Calculated properties

r2SCAN ΔSCF on r2SCAN+rVV10 geometries gives a Si atom (in C5H14OSbSeSi; bonded to 3 C and Se) of the adsorbed product of the step O-Sb(OEt)2* + Se(SiMe3)2 → O-Sb(OEt)(Se(SiMe3))* + SiMe3(OEt) (earlier: Sb(OEt)3 binds at O-H and loses OEt as EtOH) on α-cristobalite SiO2(101) with 4.9 Q³ silanols/nm² (coverage 0.61 per nm²) (remark: its lab check passed, but had no case like this; the product may have lower forms) a Si 2p3/2 XPS shift due to initial-state effects, measured from the substrate's own peak of -1.80 eV.